r2SCAN+rVV10 gives Rb2CrI4 (space group #14) a magnetization M of 0.00 μ_B/atom.
r2SCAN gives K2LaS4Cl (space group #122) a magnetization M of 0.00 μ_B/atom.
r2SCAN predicts that NaIr2P2 (space group #152) has a magnetization M of 0.00 μ_B/atom.
r2SCAN predicts that SrMnP2 (space group P21/m) has a magnetization M of 0.00 μ_B/atom.